- amorphous InGaZnO4 (cooled at 270 K/ps), O atom (bonded to 1 In and 2 Zn; to 1 In, 1 Ga and 2 Zn without the defect; 2.90 Å from the defect) at an O vacancy (charge 0; the missing O was bonded to 1 In, 1 Ga and 1 Zn; nearest metals Ga at 1.6 Å, In at 2.4 Å, Zn at 2.5 Å, Zn at 2.8 Å and In at 3.0 Å): LAK on r²SCAN geometries (remark: such values missed their lab check; a learned potential made the glass; it may ionize in a larger cell) ¹⁷O C_Q 3.71 MHz